First-principles data

Crystal, Space group, System, Theory, Result
CaLaPt₄, F4̄3m, "Ni dopant on a Pt site (Ni_Pt), 1 in 16", DFT (r2SCAN), density of electronic states g(E) within roughly 0.4 eV on either side of the Fermi level 0.577 states/eV per atom
Pt₇Cu, Fm3̄m, -, SCAN+rVV10, density of electronic states g(E) within roughly 0.4 eV on either side of the Fermi level 1.069 states/eV per atom
Ti₄AgIn₃, Fmmm, "Zn dopant on an In site (Zn_In) (next to 4 Ag and 8 Ti), 1 in 12", r2SCAN+SOC, density of electronic states g(E) within roughly 0.4 eV on either side of the Fermi level 0.964 states/eV per atom
YFe₂GeP, I4mm, -, DFT-LDA, density of electronic states g(E) within roughly 0.4 eV on either side of the Fermi level 0.670 states/eV per atom
anti-NiAs-type niobium mononitride, -, -, r2SCAN+D3(BJ), density of electronic states g(E) within roughly 0.4 eV on either side of the Fermi level 0.191 states/eV per atom
L12 TiRh₃, -, "Ag dopant on a Rh site (Ag_Rh), 1 in 24", DFT (r2SCAN), density of electronic states g(E) within roughly 0.4 eV on either side of the Fermi level 0.814 states/eV per atom
Ti₂VPt, Ama2, -, DFT (r2SCAN), density of electronic states g(E) within roughly 0.4 eV on either side of the Fermi level 0.881 states/eV per atom; G_VRH 90.92 GPa; modulus of elasticity (Hill average) 235.3 GPa; energy relative to the composition-weighted average of Ti₃Pt and V₃Pt in their Pm3̄n forms -15.59 meV atom⁻¹; VRH Poisson's ratio 0.294; isotropic aggregate V_P 5.746 km s⁻¹
YGaAl₂, P4/mmm, "neutral vacancy on the Al sublattice (V_Al), 32-atom cell", DFT (r2SCAN), density of electronic states g(E) within roughly 0.4 eV on either side of the Fermi level 0.313 states/eV per atom
Pd2Au3Cu, C2/m, "neutral Au-on-Pd antisite (site 3 of 3), 36-atom cell", r2SCAN+SOC, density of electronic states g(E) within roughly 0.4 eV on either side of the Fermi level 0.390 states/eV per atom
Hf₃TaN₄, Pmm2, -, hybrid DFT (HSE06), density of electronic states g(E) within roughly 0.4 eV on either side of the Fermi level 0.263 states/eV per atom
6R-TaSe2, R3m, "Pt substituting for Ta (site 1 of 2), 1 in 8", HSE12, density of electronic states g(E) within roughly 0.4 eV on either side of the Fermi level 0.361 states/eV per atom
La₃Sc₃As₂S, Cm, -, DFT (PBEsol), density of electronic states g(E) within roughly 0.4 eV on either side of the Fermi level 1.143 states/eV per atom; maximum zone-centre phonon frequency ω_max of the modelled cell 306.8 cm⁻¹; VRH Poisson's ratio 0.279; isotropic aggregate V_P 4.346 km s⁻¹; S-wave velocity of the polycrystalline material 2.405 km s⁻¹; θ_D from elastic constants 274.3 K
LaPdSi, P63/mmc, "Al substituting for Si, 1 in 8", DFT (r2SCAN), density of electronic states g(E) within roughly 0.4 eV on either side of the Fermi level 0.720 states/eV per atom
copper(II) carbodiimide (CuCN₂), Cmcm, "(100) surface plane, 7.4 Å film", DFT (PBEsol), density of electronic states g(E) within roughly 0.4 eV on either side of the Fermi level 0.445 states/eV per atom
VNiP, P6̄2m, "neutral vanadium antisite on the P site (9-fold site), 27-atom cell", DFT-LDA, density of electronic states g(E) within roughly 0.4 eV on either side of the Fermi level 0.999 states/eV per atom
Ag₅Cu₄, I4/mmm, -, DFT (PBEsol), density of electronic states g(E) within roughly 0.4 eV on either side of the Fermi level 0.300 states/eV per atom